With r2SCAN ΔSCF on r2SCAN+rVV10 geometries, we obtain for a surface Hf atom (bonded to 4 O and 2 F, and to Br of the adsorbate; 0.9 Å below the adsorbate-free surface's top heavy atom) beside reacted HBr (split into Br (on Hf) and H (on O)) on fluorinated m-HfO2(001) with 7.6 bridging F/nm² (adsorbed at a surface density of 0.95 × 10¹⁴ per cm²) (remark: its lab check passed, but had no case like this; one of several forms of this termination; the surface is metastable, as it has a lower form; its calibration, in a metal, may not carry over; other products may be lower; less sure for a transition metal in a compound) a Hf 4f7/2 core ionization energy (relative to the vacuum level of the surface with no adsorbate, calibrated using one experimental peak) of 23.02 eV.